SrCoGa2 (Cmcm) | DFT (r2SCAN) | resistivity × MFP, worst axis: 41.0 ×10⁻¹⁶ Ω m²